First-principles data

At the MS2 level, Vac_{W} (q = 0) in Ta2W2Ru (#139) (calculated in a cell of 25 atoms) shows a density of states within about 0.4 eV of the Fermi level of 0.607 states/eV per atom. According to r²SCAN+D3(BJ)-ATM, Hf_{Zr} (next to 1 B and 5 N) in Zr5BN4 (#87) (1 out of 15) has a substitution energy of 0.0 eV. According to PET-OMAD-S (machine-learned potential), Cu4C4N4SeS3 (#8) has a transverse speed of sound in a polycrystal of 2.298 km/s and an elastic Debye temperature of 298.1 K. At the r2SCAN meta-GGA level, VNbO4 (#60) shows a density of states within about 0.4 eV of the Fermi level of 0.218 states/eV per atom, a spin polarisation near the Fermi level of 98.87 % and a largest spin moment on one atom of 1.523 μB. According to PBEsol+D3, the (101) surface of TlSe-type KInS2 (I4/mcm) (12.6 Å film) (remark: doubtful: it includes the strain energy of another functional's geometry) has a surface energy of 0.7 J/m2. According to HSE06 hybrid DFT, the LiTbSe2 (11-20) surface (#166) (4.0 Å thick film) has a net magnetic moment of 1.5 μB/atom. According to DSH, Sn_{i} (q = 0) in YInSnBr6 (#149) (calculated in a cell of 27 atoms) has a calculated widest gap near the Fermi level of 2.951 eV and a calculated gap between filled and empty levels of 2.951 eV. According to r²SCAN+rVV10, Mo_{i} (q = 0) in WMo3S6Te2 (#187) (calculated in a cell of 36 atoms) (remark: doubtful: the cells may differ in a second way, such as a distortion that only some of them made, so their differences needn't come from the stated change) has a largest shift of a host atom of 1.477 Å. According to HSEsol, Hf5ZrC3N3 (#156) has a density of states within about 0.4 eV of the Fermi level of 0.184 states/eV per atom. According to GGA-PBEsol, double perovskite Ca2ScSbO6 has a calculated widest gap near the Fermi level of 3.847 eV and a calculated gap between filled and empty levels of 3.847 eV. According to GGA-PBEsol, NaPoSe2 (I41/amd) (remark: without LO-TO splitting) has a highest zone-center phonon frequency of 164 cm-1. According to DFT-LDA, the Pd3Zn2Al2 (10-11) surface (#166) (10.8 Å thick film) has a work function of 4.1 eV. According to SCAN+rVV10, the MoCoGe (001) surface (#62) (13.9 Å thick film) (remark: doubtful: it includes the strain energy of another functional's geometry) has a surface energy of 2.7 J/m2. At the MS1 level, TiNb4Ge3 (#140) shows a density of states within about 0.4 eV of the Fermi level of 0.605 states/eV per atom. At the GGA-PBEsol level, Sc2CoAl4Ge2 (#139) shows an elastic constant C33 of 222.2 GPa, an elastic constant C44 of 51.01 GPa, a Poisson's ratio (Hill average) of 0.243, a longitudinal speed of sound in a polycrystal of 6.522 km/s, a transverse speed of sound in a polycrystal of 3.799 km/s and an elastic Debye temperature of 492.2 K. At the HISS level, Pb_{Ga} (site 2 of 2) in manganese gallate (#82) (1 out of 10) shows a calculated widest gap near the Fermi level of 1.912 eV, a calculated gap between filled and empty levels of 1.583 eV, a net spin moment of the cell of 24 μB and a largest spin moment on one atom of 4.297 μB. At the GGA-PBEsol level, a neutral Ag vacancy in Mg4Ag2Cu (R-3m) (28-atom cell, from the pure elements) shows a formation energy of 0.8 eV. At the GGA-PBEsol level, TiNbMnRu (#99) shows an elastic constant C33 of 439.1 GPa, an elastic constant C44 of 71.39 GPa, a Poisson's ratio (Hill average) of 0.311, a longitudinal speed of sound in a polycrystal of 6.473 km/s, a transverse speed of sound in a polycrystal of 3.387 km/s and an elastic Debye temperature of 467.5 K. According to r2SCAN meta-GGA, the TiTa (100) surface (#65) (9.3 Å thick film) has a density of states within about 0.2 eV of the Fermi level of 1.657 states/eV per atom. According to HSE06 hybrid DFT, the Rh3Ni (110) surface (#47) (10.8 Å thick film) has a calculated band gap of 0.0 eV. According to MS0, NbPt2Al5 (#69) has a calculated band gap of 0.0 eV. At the GGA-PBEsol level, LaLu5N6 (#12) shows a transverse speed of sound in a polycrystal of 3.399 km/s and an elastic Debye temperature of 465.2 K. According to r2SCAN meta-GGA, the Ca6ZnGa (100) surface (#139) (10.5 Å thick film) has a work function of 2.9 eV. At the HSE06 hybrid DFT level, the ScCoGe (10-10) surface (#189) (16.5 Å thick film) (remark: doubtful: it includes the strain energy of another functional's geometry) shows a surface energy of 2.2 J/m2. At the HSE12 level, the NaLuSe2 (11-20) surface (#166) (10.0 Å thick film) shows a calculated smallest direct gap of 2.906 eV. According to DFT-LDA, the V3Au2 (110) surface (#139) (4.3 Å thick film) has a work function of 4.6 eV. At the r²SCAN+D3(BJ) level, HfS2Cl2 (#12) shows a volume of 23 Å³/atom. According to r2SCAN meta-GGA, Bi substituting for Ge (site 3 of 3) in Sr2PtCu3Ge4 (C222) (1 in 12) has a lattice constant a of 6.176 Å, a lattice constant b of 6.172 Å, a lattice constant c of 10.14 Å, a mean distance from the doped site to its 5 nearest neighbours of 2.796 Å and a change in volume per atom of 2.783 %. According to optPBE-vdW, Ba8Ir4CuAu3 (#160) (remark: doubtful: it includes the strain energy of another functional's geometry) has an energy of mixing from Ba2IrCu and Ba2IrAu in the R3m structure of -1.086 meV/atom. At the rev-vdW-DF2 level, Sn_{Nb} (site 2 of 4) in Nb6WIr (#38) (16.7% Sn doping) shows a density of states within about 0.4 eV of the Fermi level of 0.776 states/eV per atom. According to r2SCAN meta-GGA, Sn_{Li} in lithia (#225) (6.25% Sn doping) has a net spin moment of the cell of 1 μB and a largest spin moment on one atom of 0.145 μB. According to AM05, the CaAuSb (11-20) surface (#186) (9.3 Å thick film) has an ionization energy of 3.4 eV.